Computed values

Na₂CeSnI₈ in P2/m, #10
functional: r²SCAN+rVV10
N(EF) including spin-orbit coupling: 0.72 per eV per atom

PdAg₈Au₃ in P2/m, #10
functional: r2SCAN
calculated band gap Eg: 0.0 eV

NaInNpBr6 in P-31c
functional: r²SCAN+U
Vzz at the Na nucleus: 0.109 ×10²¹ V/m²
(Vxx − Vyy)/Vzz at the Na site: 0.00
Na quadrupolar coupling magnitude: 0.273 MHz
highest ν_NQR(Na): 0.137 MHz
Vzz at the In nucleus: -0.154 ×10²¹ V/m²
(Vxx − Vyy)/Vzz at the In site: 0.00

HfTaMnFe in P4mm
functional: r2SCAN
maximum spin moment within an atomic sphere: 1.03 μ_B